First-principles data

We ran r2SCAN+rVV10 on an unsupported (001) thin film of I41/amd anatase TiO$_2$ with a thickness of 4 metal-atom layers (zero adsorbate coverage) (remark: not checked against measurements) and found that its longitudinal surface stress along the 3.77 Å edge of the surface cell (negative if compressive) is -1.29 N/m, its surface stress component perpendicular to the 3.77 Å axis (positive in tension) is 6.92 N/m and its magnitude of the shear component of the surface stress along the 3.77 Å axis is 0.01 N/m.